Q: What does ωB97X-D3(BJ) give for gaseous InH2(OEt)⁻ (doublet, anion of: ethoxodihydridoindium)?
A: The Hirshfeld spin population on the ethoxy ligand is 0.07.